formula  symmetry  case  functional  atomic volume [Å3/atom]
WMo3S7Se  P3m1  (0001)-plane biaxial strain: +1%  r²SCAN+rVV10  19